Task: estimate the r2SCAN+rVV10 result for LiMoO$_3$ in R3c, no. 161.
Answer: formation energy -2.23 eV per atom

Q: What does PBEsol give for LiPd$_2$As in Fm$\bar{3}$m, no. 225?
A: The formation energy is -0.52 eV per atom.

Q: What does r²SCAN give for Y$_2$CF$_2$ in P6$_3$mc, no. 186?
A: The formation energy is -2.66 eV per atom.

Q: What does r²SCAN give for BeSiS$_3$ in C222$_1$, no. 20?
A: The formation energy is -0.89 eV per atom.

Q: What does r2SCAN+rVV10 give for CdZnSb$_4$ in F222, no. 22?
A: The formation energy is -0.01 eV per atom.

Task: estimate the optB86b-vdW result for AgBiO$_2$ in Pca2$_1$, no. 29.
Answer: formation energy -0.86 eV per atom

Task: estimate the r²SCAN result for V$_7$CrFe$_8$Sb$_8$ in F$\bar{4}$3m, no. 216.
Answer: formation energy -0.09 eV per atom

Q: What does r²SCAN give for V5ReN3 in Cm?
A: The formation energy is -0.89 eV per atom.